First-principles data

With DFT-r2SCAN, we obtain for WCoPt in Imm2 a size of the spin moment per cobalt atom with spin-orbit interaction included of 1.29 μB. With DFT-r2SCAN, we obtain for TiFeCuSn in F-43m a size of the spin moment per iron atom with spin-orbit interaction included of 2.14 μB. With DFT-r2SCAN, we obtain for EuU4N5 in R-3m a size of the spin moment per europium atom with spin-orbit interaction included of 6.55 μB and a size of the spin moment per uranium atom with spin-orbit interaction included of 1.36 μB. Calculations on Sc4Co3Pt in R-3m with DFT-r2SCAN yield a size of the spin moment per scandium atom with spin-orbit interaction included of 0.28 μB, a size of the spin moment per cobalt atom with spin-orbit interaction included of 1.32 μB and a total spin magnetization with SOC of 1.34 μB per formula unit. Calculations on Rb4OsO4 in I4/m with DFT-r2SCAN yield a size of the spin moment per osmium atom with spin-orbit interaction included of 0.79 μB. With r2SCAN+rVV10, we obtain for Bi2AuF12 in P-1 a size of the spin moment per gold atom with spin-orbit interaction included of 0.54 μB. With DFT-r2SCAN, we obtain for CeNiSb2 in P21/m a size of the spin moment per cerium atom with spin-orbit interaction included of 0.90 μB. With DFT-r2SCAN, we obtain for Mn4NiIrAl2 in P-4m2 a size of the spin moment per nickel atom with spin-orbit interaction included of 0.39 μB and a total spin magnetization with SOC of 1.45 μB per formula unit. With r2SCAN+U, we obtain for K2PuHfO6 in Fm-3m a size of the spin moment per plutonium atom with spin-orbit interaction included of 1.94 μB. Calculations on CrAu6Zn2 in P-1 with DFT-r2SCAN yield a size of the spin moment per chromium atom with spin-orbit interaction included of 3.69 μB. Calculations on Rb2CrSnCl6 in C2/m with r2SCAN+U+rVV10 yield a size of the spin moment per chromium atom with spin-orbit interaction included of 3.46 μB. Calculations on Ni3Pt in Cmmm with DFT-r2SCAN yield a size of the spin moment per nickel atom with spin-orbit interaction included of 0.86 μB, a size of the spin moment per platinum atom with spin-orbit interaction included of 0.33 μB and a total spin magnetization with SOC of 2.69 μB per formula unit. Calculations on CrMnCuAu in I-4m2 with DFT-r2SCAN yield a size of the spin moment per chromium atom with spin-orbit interaction included of 3.52 μB, a size of the spin moment per manganese atom with spin-orbit interaction included of 3.94 μB and a total spin magnetization with SOC of 0.19 μB per formula unit. Calculations on Cs2VTe3 in Cmcm with r2SCAN+rVV10 yield a size of the spin moment per vanadium atom with spin-orbit interaction included of 1.39 μB. Calculations on GdAgW2O8 in C2/m with DFT-r2SCAN yield a size of the spin moment per gadolinium atom with spin-orbit interaction included of 6.85 μB and a total spin magnetization with SOC of 6.97 μB per formula unit. With r2SCAN+U+rVV10, we obtain for NaTlMn2I8 in P-3 a size of the spin moment per manganese atom with spin-orbit interaction included of 4.36 μB and a total spin magnetization with SOC of 8.19 μB per formula unit. Calculations on KBaEuWO6 in F-43m with DFT-r2SCAN yield a size of the spin moment per europium atom with spin-orbit interaction included of 5.88 μB and a total spin magnetization with SOC of 5.98 μB per formula unit. With DFT-r2SCAN, we obtain for Li2HgInF8 in I-4m2 a size of the spin moment per mercury atom with spin-orbit interaction included of 0.32 μB. With DFT-r2SCAN, we obtain for Ta4CoAs in I422 a size of the spin moment per cobalt atom with spin-orbit interaction included of 0.45 μB. With DFT-r2SCAN, we obtain for Cs2Rb2PtO4 in C2/m a size of the spin moment per platinum atom with spin-orbit interaction included of 0.59 μB. With DFT-r2SCAN, we obtain for Ag3AmSe3 in R-3 a size of the spin moment per americium atom with spin-orbit interaction included of 5.90 μB and a total spin magnetization with SOC of 5.86 μB per formula unit. Calculations on Mn2SnSe4 in Pnma with r2SCAN+rVV10 yield a size of the spin moment per manganese atom with spin-orbit interaction included of 4.36 μB. Calculations on CsSr2OsO5 in Immm with DFT-r2SCAN yield a size of the spin moment per osmium atom with spin-orbit interaction included of 1.20 μB. With DFT-r2SCAN, we obtain for Bi2IrO6 in P42/mnm a size of the spin moment per iridium atom with spin-orbit interaction included of 0.51 μB. With DFT-r2SCAN, we obtain for TaMnPt6 in P4/mmm a size of the spin moment per manganese atom with spin-orbit interaction included of 4.25 μB. With DFT-r2SCAN, we obtain for Li4SnRuO6 in C2 a size of the spin moment per ruthenium atom with spin-orbit interaction included of 1.14 μB and a total spin magnetization with SOC of 1.99 μB per formula unit. Calculations on Tl3Ce2CrSe6 in C2/m with r2SCAN+rVV10 yield a size of the spin moment per cerium atom with spin-orbit interaction included of 0.97 μB, a size of the spin moment per chromium atom with spin-orbit interaction included of 3.07 μB and a total spin magnetization with SOC of 4.98 μB per formula unit. Calculations on Ce2PuO4Te in P4/mmm with r2SCAN+U yield a size of the spin moment per cerium atom with spin-orbit interaction included of 0.79 μB, a size of the spin moment per plutonium atom with spin-orbit interaction included of 3.75 μB and a total spin magnetization with SOC of 5.82 μB per formula unit. With DFT-r2SCAN, we obtain for La2Co2Sn in C2/c a size of the spin moment per cobalt atom with spin-orbit interaction included of 1.59 μB. With r2SCAN+rVV10, we obtain for KOsONCl5 in P21/m a size of the spin moment per osmium atom with spin-orbit interaction included of 0.37 μB. With r2SCAN+rVV10, we obtain for Rb5Te2Br2 in Cmce a size of the spin moment per tellurium atom with spin-orbit interaction included of 0.33 μB and a total spin magnetization with SOC of 0.97 μB per formula unit. Calculations on KPbCrCl6 in P312 with r2SCAN+U+rVV10 yield a size of the spin moment per chromium atom with spin-orbit interaction included of 2.74 μB.